DFT results

Task: estimate the MACE-MPA-0 (machine-learned potential) result for a Sr atom occupying a Ba lattice site ($\mathrm{Sr_{Ba}}$) (6-fold site) in Ba$_{3}$Mg$_{2}$As$_{4}$ (C2/m) (substituted fraction x = 1/12).
Answer: energy of substitution -0.01 eV

Task: estimate the PET-OMAD-S (machine-learned potential) result for a Ga atom occupying a Zn lattice site ($\mathrm{Ga_{Zn}}$) in La$_{2}$Ir$_{4}$ZnGe$_{3}$ (P$\bar{4}$m2) (substituted fraction x = 1/4).
Answer: energy of substitution -0.42 eV

Task: estimate the MACE-MPA-0 (machine-learned potential) result for an As atom occupying a Ge lattice site ($\mathrm{As_{Ge}}$) (next to 3 Ge and 1 Sn) in Sn$_{3}$Ge$_{2}$ (Cm) (substituted fraction x = 1/12).
Answer: energy of substitution 0.11 eV

Q: What does MS1 give for S substituting for N (site 2 of 4) in Y6ScGaN8 (R-3m) (1 in 24) (remark: doubtful: it includes the strain energy of another functional's geometry)?
A: The energy of substitution is 0.23 eV.

Q: What does TM give for a Pt atom occupying an Al lattice site ($\mathrm{Pt_{Al}}$) in L21 TiCu$_{2}$Al (substituted fraction x = 1/8) (remark: doubtful: it includes the strain energy of another functional's geometry)?
A: The energy of substitution is -0.38 eV.

Task: estimate the DFT (r2SCAN) result for Ge substituting for Te in Bi2O2Te (I4/mmm) (1 in 5).
Answer: energy of substitution 2.23 eV

Q: What does OFR2 give for substitutional Si ($\mathrm{Si_{Mo}}$) in bcc Mo (substituted fraction x = 1/32) (remark: doubtful: it includes the strain energy of another functional's geometry)?
A: The energy of substitution is -0.52 eV.

Task: estimate the hybrid DFT (HSE06) result for a Zn atom occupying a Cu lattice site ($\mathrm{Zn_{Cu}}$) in TiCu$_{2}$Ga (Fm$\bar{3}$m) (substituted fraction x = 1/16) (remark: doubtful: it includes the strain energy of another functional's geometry).
Answer: energy of substitution 0.55 eV

Q: What does DFT (r2SCAN) give for a Pt atom occupying a Mo lattice site ($\mathrm{Pt_{Mo}}$) in MoP$_{2}$ (Cmc2$_{1}$) (substituted fraction x = 1/12)?
A: The energy of substitution is 2.19 eV.

Task: estimate the MS-B86bl result for a Ba atom occupying a Ca lattice site ($\mathrm{Ba_{Ca}}$) in Ca$_{2}$PtNi$_{3}$ (R$\bar{3}$m) (substituted fraction x = 1/8) (remark: doubtful: it includes the strain energy of another functional's geometry).
Answer: energy of substitution 1.05 eV

Task: estimate the DFT-PBEsol result for Zn substituting for In in Y3Ru2In (P4/mmm) (1 in 4).
Answer: energy of substitution 0.52 eV

Task: estimate the optB88-vdW result for a Nb atom occupying a Zr lattice site ($\mathrm{Nb_{Zr}}$) in ZrZn$_{3}$ (P6$_{3}$/mmc) (substituted fraction x = 1/6) (remark: doubtful: it includes the strain energy of another functional's geometry).
Answer: energy of substitution 1.01 eV